DFT results

Within r2SCAN-D4//ωB97X-D3(BJ), gaseous V(SH)2⁺ (triplet, cation of: bis(sulfanyl)vanadium) is found to have an electronic energy of the quintet relative to the triplet of 0.83 eV.

Within r2SCAN+rVV10 on rescaled rev-vdW-DF2 geometries, H penetration into NiSi(010) (Ni/Si termination) (axes b < a < c, 1.7 H atoms/nm², from its most stable site on the surface to that up to 2.15 Å deep) (remark: not checked against measurements) is found to have an overall barrier (without zero-point energy) of 1.44 eV.

The reaction Cu(acac)2* → Cu(acac)2(g) at the added Cu atom (originally bonded to 3 Cu) on Cu(111) with one atom added on the surface (1.37 nm² cell) was studied in rev-vdW-DF2//r2SCAN+rVV10 (remark: not checked against measurements; crowded by its periodic images), where its desorption energy of the etch product equals 1.46 eV.

Sc-substituted wurtzite GaN (16.7% cation-site substitution) ((0001) film at +2% biaxial strain, one quasi-random Ga40Sc8N48 cell, uniform polarization reversal through the layered hexagonal structure) was studied in r2SCAN+rVV10 (remark: this method missed its lab check; real films switch at far lower fields), where its intrinsic coercive field from the path's steepest slope (forward) equals 28.1 MV/cm and its intrinsic coercive field from the path's steepest slope (backward) equals 28.3 MV/cm.